{"compound": "Hf4Si3Ge", "space_group": "P2/m", "method": "PBEsol", "average Hf-site bond length (12 nearest neighbors) [Å]": 2.927}